Relaxed structures from a DFT study of the reaction MoO2Cl2* → MoOCl2* + O* on Si-terminated Mo3Si(110) precovered with 3.7 N(CH3)2 per nm²

They can include metastable forms and reference structures, such as a clean host or a free molecule. Learned potentials proposed many of the starting structures, and made any amorphous part.

A slab (C10H30Mo48N5Si24), relaxed in rev-vdW-DF2 with the first 32 atoms held:
117
Lattice="11.9807 0 0 -3.9936 11.2955 0 0 0 22.5" pbc="T T F"
Si 5.99 0 6
Si 9.984 1.412 6
Si 1.997 2.824 6
Si 5.99 4.236 6
Si -1.997 5.648 6
Si 1.997 7.06 6
Si 5.99 8.472 6
Si -1.997 9.884 6
Mo 0.499 0.706 6.865
Mo 3.494 0.706 6.865
Mo -0.499 3.53 6.865
Mo 8.486 3.53 6.865
Mo 4.493 6.354 6.865
Mo 7.488 6.354 6.865
Mo 0.499 9.178 6.865
Mo 3.494 9.178 6.865
Mo 7.987 0.706 7.729
Mo 5.99 2.118 7.729
Mo 3.994 3.53 7.729
Mo 1.997 4.942 7.729
Mo 0 6.354 7.729
Mo -1.997 7.766 7.729
Mo 7.987 9.178 7.729
Mo 5.99 10.589 7.729
Mo 1.498 2.118 8.594
Mo 10.483 2.118 8.594
Mo 6.489 4.942 8.594
Mo 9.485 4.942 8.594
Mo 2.496 7.766 8.594
Mo 5.491 7.766 8.594
Mo -1.498 10.589 8.594
Mo 1.498 10.589 8.594
Si 11.977 0.004 9.446
Si 3.987 1.423 9.443
Si -0.004 4.224 9.446
Si 3.993 5.646 9.424
Si 7.983 7.054 9.436
Si -0.011 8.475 9.435
Si 3.985 9.889 9.416
Si 7.997 2.83 9.451
Mo 9.427 0.636 10.341
Mo 6.533 0.816 10.307
Mo 5.456 3.454 10.335
Mo 2.534 3.607 10.34
Mo 1.416 6.291 10.3
Mo -1.435 6.416 10.335
Mo -2.559 9.11 10.342
Mo 6.543 9.253 10.304
Mo 7.999 4.94 11.148
Mo 3.987 7.764 11.119
Mo 1.979 9.194 11.125
Mo -0.012 10.614 11.121
Mo 1.968 0.696 11.16
Mo -0.019 2.107 11.17
Mo 9.987 3.536 11.161
Mo 5.993 6.334 11.159
Mo 3.574 5.097 12.012
Mo 8.401 7.635 12.03
Mo 4.362 10.454 12.002
Mo 4.385 2.036 12.088
Mo 0.442 4.819 12.127
Mo -0.433 7.919 12.075
Mo 7.531 10.658 12.146
Mo 7.611 2.263 12.161
Si 6.038 0.108 12.646
Si 1.989 2.868 12.74
Si 1.947 7.009 12.65
Si 6.03 8.521 12.664
Si 9.924 1.345 12.754
Si 5.911 4.15 12.767
Si -1.894 5.733 12.773
Si -2.036 9.874 12.75
N -0.703 5.117 14.137
N 10.662 0.334 14.152
N 3.023 2.542 14.23
N 6.891 3.392 14.171
N -1.254 9.07 14.224
H 10.545 3.14 14.264
H 8.276 4.997 14.259
H 0.503 10.246 14.331
H 2.591 0.5 14.443
H 0.462 1.405 14.364
H 3.433 4.615 14.535
H 4.797 10.651 14.485
H 5.507 1.883 14.708
H -0.025 7.049 14.653
H 8.969 7.946 14.656
C -0.91 3.876 14.883
C 7.756 4.304 14.931
C -0.213 0.804 14.981
C -0.125 9.625 14.983
C 5.713 10.941 15.03
C 2.882 1.353 15.067
C 3.216 3.701 15.113
C -0.123 6.058 15.104
C 6.315 2.467 15.158
H 0.07 3.469 15.175
C -2.232 8.523 15.18
H 0.884 5.716 15.399
H 0.502 8.812 15.388
H 6.162 10.02 15.441
H -3.653 11.234 15.381
H 7.097 1.767 15.502
H 8.492 3.721 15.505
H 3.839 1.127 15.563
H 7.152 4.898 15.644
H 2.304 3.885 15.713
H -2.727 9.341 15.738
H 11.408 1.406 15.838
H 4.05 3.525 15.808
H 10.49 4.061 15.805
H -0.477 10.228 15.838
H 9.407 0.312 15.862
H 2.127 1.502 15.863
H -1.74 7.869 15.912
H 5.94 3.019 16.04
H -0.751 6.109 16.012
